* Cs2SiH6 [Fm-3m, no. 225]: LDA elastic stiffness coefficient c44 11.16 GPa, Poisson's ratio from the Hill-averaged bulk and shear moduli 0.308, isotropic aggregate VP 3.211 km s⁻¹, shear sound speed (polycrystalline) 1.690 km s⁻¹, Debye temperature from elastic constants 226.6 K